At the r2SCAN level, SrSiF6 (strontium silicofluoride) (No. 166) shows a mass per unit volume of 4.10 g/cm³, an energy relative to competing phases of -106 meV per atom and a cohesive energy per atom of 5.28 eV atom⁻¹. At the r2SCAN level, K2FeIO6 (No. 163) shows a mass per unit volume of 4.06 g/cm³, an energy relative to competing phases of 27 meV per atom and a cohesive energy per atom of 3.70 eV atom⁻¹. According to r2SCAN, LiCuSc2S4 (No. 10) has a mass per unit volume of 3.47 g/cm³, an energy relative to competing phases of 69 meV per atom and a cohesive energy per atom of 4.86 eV atom⁻¹. According to r2SCAN+U+rVV10, MnBr2 (manganous bromide) (No. 122) has a mass per unit volume of 3.86 g/cm³ and an energy relative to competing phases of 90 meV per atom. Experiment gives MnBr2 (CdI2 type, P-3m1) a density of 4.385 g/cm³ (298 K, pycnometry in toluene). According to PBE, K2Be3S4 (No. 21) has a mass per unit volume of 2.26 g/cm³, an energy relative to competing phases of 9 meV per atom and a cohesive energy per atom of 3.90 eV atom⁻¹. According to r2SCAN, In2Sn7 (No. 166) has a mass per unit volume of 7.19 g/cm³, an energy relative to competing phases of 93 meV per atom, a cohesive energy per atom of 2.98 eV atom⁻¹ and an electronic DOS g(EF) of 0.51 per eV per atom. According to r2SCAN, SrV2F6 (No. 162) has a mass per unit volume of 3.81 g/cm³, an energy relative to competing phases of 25 meV per atom and a cohesive energy per atom of 5.24 eV atom⁻¹. According to r2SCAN, Mo5As4 (No. 87) has a mass per unit volume of 8.49 g/cm³, an energy relative to competing phases of -74 meV per atom, a cohesive energy per atom of 4.72 eV atom⁻¹ and an electronic DOS g(EF) of 0.41 per eV per atom.